compound	system	functional	remark	result
amorphous Ga-Zn oxide (Ga:Zn = 5:1)	O atom (of those within 4 Å) whose 1s level changes most at an O vacancy (charge 0)	r2SCAN with a full core hole	such values missed their lab check; a learned potential made the glass; some sites include a lasting rearrangement of the glass	shift of the onset of the O K-edge absorption (relative to the same atom without the defect, highest of 32 sites) 0.26 eV; scatter (1σ) of the shift of the onset of the O K-edge absorption (over 32 sites) 0.38 eV; shift of the onset of the O K-edge absorption (relative to the same atom without the defect, mean over the 3 sites where it's bonded to 2 Ga) -1.13 eV; shift of the onset of the O K-edge absorption (relative to the same atom without the defect, mean over the 14 sites where it's bonded to 2 Ga and 1 Zn) -0.37 eV; shift of the onset of the O K-edge absorption (relative to the same atom without the defect, mean over the 7 sites where it's bonded to 3 Ga) -0.30 eV; shift of the onset of the O K-edge absorption (relative to the same atom without the defect, mean over the 3 sites where it's bonded to 3 Ga and 1 Zn) -0.20 eV
amorphous InGaO_x (In/Ga = 1/5)	O atom (neighbours Ga at 1.81 Å (which has 4 O), Ga at 1.84 Å (4 O), Ga at 2.04 Å (3 O); 2.94 Å from the defect) at an O vacancy (charge 0; the missing O was bonded to 4 Ga; nearest metals Ga at 1.5 Å, Ga at 2.0 Å, Ga at 2.3 Å, Ga at 2.4 Å and Ga at 3.3 Å)	r2SCAN with half a core hole	such values missed their lab check; a learned potential made the glass	shift of the onset of the O K-edge absorption (relative to the same atom without the defect) -1.06 eV; shift of the centroid of the O K-edge absorption (relative to the same atom without the defect) -0.49 eV